Calculated properties

[r2SCAN] AgYIn2I6 (space group R3, rhombohedral): formation energy = -1.04 eV/atom
[PET-OMat-S (machine-learned potential)] Cu3SbTe4 (space group Pmm2, orthorhombic), Aem2 order: formation energy = -0.03 eV/atom
[MACE-MPA-0 (machine-learned potential)] Mn2Fe3Al4 (space group P-3m1, trigonal): formation energy = -0.27 eV/atom
[GAM] Y6SiGe5 (space group C2, monoclinic): formation energy = -0.62 eV/atom
[r2SCAN] ordered LaAl0.5In0.5O3 (space group R-3, rhombohedral): formation energy = -3.22 eV/atom
[WC] Ca2PtO4 (space group Cmmm, orthorhombic) (remark: doubtful: it includes the strain energy of another functional's geometry): formation energy = -2.07 eV/atom
[PBEsol+D3(BJ)] Al2Cu (space group I4/mmm, tetragonal) (remark: doubtful: it includes the strain energy of another functional's geometry): formation energy = -0.08 eV/atom; vs experimental value: Al2Cu (θ, I4/mcm): formation enthalpy -40.2 kJ/mol
[r2SCAN+rVV10] NbWS5 (space group P2_1/m, monoclinic): formation energy = -0.96 eV/atom
[PET-OMat-S (machine-learned potential)] CaAuP (space group I-4m2): formation energy = -0.81 eV/atom
[r2SCAN+rVV10] Ni4InSn2Sb (space group I4/mmm): formation energy = 0.14 eV/atom
[PBEsol+SOC] PbSn2Se3 (space group Immm) (remark: doubtful: it includes the strain energy of another functional's geometry): formation energy = -0.46 eV/atom
[PET-MAD-S 1.6 (machine-learned potential)] TlF (space group P6_3/mmc, hexagonal) (remark: doubtful: it includes the strain energy of another functional's geometry): formation energy = -1.82 eV/atom; vs experimental value: TlF (Pbcm): formation enthalpy -324.7 kJ/mol (298 K)
[MS-B86bl] YbMn2Ga2 (space group I4/mmm, tetragonal) (remark: not the ground state): formation energy = -0.24 eV/atom
[GAM] In2Ga3As2Sb3 (space group R3m) (remark: doubtful: it includes the strain energy of another functional's geometry): formation energy = -0.10 eV/atom
[LAK] Ti3Co4 (space group I4/mmm, tetragonal) (remark: doubtful: it includes the strain energy of another functional's geometry): formation energy = -0.21 eV/atom
[r2SCAN] MgTiRh4Zn2 (space group P4/mmm, tetragonal): formation energy = -0.69 eV/atom
[PET-OMat-S (machine-learned potential)] Ag2ZnBr2I2 (space group P1, triclinic): formation energy = -0.63 eV/atom
[PBEsol] PtCo4Ni3 (space group P3m1, trigonal): formation energy = 0.05 eV/atom
[HSE06] Zr2FeIn3 (space group P6_3/mmc, hexagonal) (remark: not the ground state; doubtful): formation energy = -0.19 eV/atom
[PBEsol+D3(BJ)] ZnCdSi2As4 (space group I-4) (remark: doubtful: it includes the strain energy of another functional's geometry): formation energy = -0.07 eV/atom
[HSE06] Mn2FeCoN4 (space group I-4) (remark: doubtful: it includes the strain energy of another functional's geometry): formation energy = 0.50 eV/atom
[HSE06] Au15AgSn4 (space group P4/mmm, tetragonal): formation energy = -0.01 eV/atom
[PBEsol] Ag3Cu3P2S8 (space group P1, triclinic): formation energy = -0.26 eV/atom
[r2SCAN] V2Mn3CoPb2 (space group R3m, rhombohedral): formation energy = 0.50 eV/atom
[MACE-MPA-0 (machine-learned potential)] Mn7Sn (space group I4/mmm) (remark: not the ground state): formation energy = 0.05 eV/atom
[PET-OMat-S+D3(BJ) (machine-learned potential)] ordered In0.875Ga0.125Sb0.625As0.375 (space group P3m1, trigonal): formation energy = -0.05 eV/atom
[PBEsol] Ge2Te (space group C2/m, monoclinic): formation energy = 0.09 eV/atom
[LAK] TaRh2Al (space group P4/mmm) (remark: doubtful: it includes the strain energy of another functional's geometry): formation energy = -0.81 eV/atom
[PET-MAD-S 1.6+D3(BJ) (machine-learned potential)] Ag2TeI6 (space group R-3, rhombohedral): formation energy = -0.46 eV/atom
[MACE-MPA-0 (machine-learned potential)] Ta2Ag3 (space group I4/mmm, tetragonal): formation energy = 0.30 eV/atom
[PBEsol] Co3GeSi (space group Cmcm), spins ferromagnetic: formation energy = -0.29 eV/atom
[r2SCAN] ZnHf4In5 (space group P4/mmm, tetragonal): formation energy = -0.15 eV/atom